We ran HISS on Bi2GeSeTe3 (R3m, rhombohedral) (+2.4% (11-20) biaxial strain) and found that its calculated band gap is 0.3 eV.

We ran HSE06 on Cu2O6SiSn (Pmm2, orthorhombic) (+2.25% [100]/[010] shear strain) (remark: not the ground state) and found that its frequency of the lowest Γ-point optical mode (negative values denote imaginary frequencies) is 22.51 cm^-1.

We ran TPSS on CuZnZr2 (P4/mmm, tetragonal) and found that its volume per atom is 18 Å³/atom.

We ran r2SCAN on CaYB4 (P6/mmm) (on the lattice of CaScB4) and found that its phonon-limited basal-plane resistivity at 300 K is 18.26 μΩ cm, its c-axis electron-phonon resistivity at 300 K is 163.7 μΩ cm, its electron-phonon coupling constant λ is 0.418 and its electronic mean free path at T = 300 K is 9.022 nm.